HSE06 hybrid DFT gives S on C's site next to interstitial N in 4H-SiC (P63mc) (in its lowest form at each charge) (remark: not checked against measurements) a lowest eigenvalue of the elastic dipole tensor in charge state +1, with the Fermi level at the VBM (positive for lattice expansion) of 9.4 eV, an intermediate principal value of the elastic dipole tensor (positive = expansive) for charge state +1, Fermi level at the VBM of 23.1 eV and a largest eigenvalue of the defect force-dipole tensor at charge +1, with the Fermi level at the valence band edge (positive when the defect expands the lattice) of 50.6 eV.
HSE06 hybrid DFT predicts that the Mg_Ga-Ge_Ga associate in wurtzite gallium nitride (ground-state configuration in each charge state) (remark: not checked against measurements) has a P_min (q = 0), lowest principal value of the elastic dipole tensor P_ij (P > 0 for expansion) of 0.8 eV, a P_2 (q = 0), elastic dipole tensor eigenvalue with P_1 ≤ P_2 ≤ P_3 (positive for expansion) of 1.9 eV and a P_1 in the 0 charge state (elastic dipole principal values ordered P_1 ≥ P_2 ≥ P_3, positive for dilatation of the crystal) of 2.8 eV.
HSE06 hybrid DFT predicts that the Ta_Zr-Si_Zr associate in monoclinic zirconia (ground-state configuration in each charge state) (remark: not checked against measurements) has a lowest eigenvalue of the elastic dipole tensor in charge state +1, with the Fermi level at the VBM (positive for lattice expansion) of -21.2 eV, an intermediate principal value of the elastic dipole tensor (positive = expansive) for charge state +1, Fermi level at the VBM of -3.7 eV and a largest eigenvalue of the defect force-dipole tensor at charge +1, with the Fermi level at the valence band edge (positive when the defect expands the lattice) of -0.6 eV.
r2SCAN meta-GGA predicts that the W_Hf-Si_Hf associate in ordered Hf0.5Zr0.5O2 (Pc, No. 7) (atomically ordered alloy, global-minimum geometry for each charge state q) (remark: not checked against measurements) has a lowest eigenvalue of the elastic dipole tensor in charge state +2, with the Fermi level at the VBM (positive for lattice expansion) of -18.7 eV, an intermediate principal value of the elastic dipole tensor (positive = expansive) for charge state +2, Fermi level at the VBM of -6.5 eV and a largest eigenvalue of the defect force-dipole tensor at charge +2, with the Fermi level at the valence band edge (positive when the defect expands the lattice) of 7.7 eV.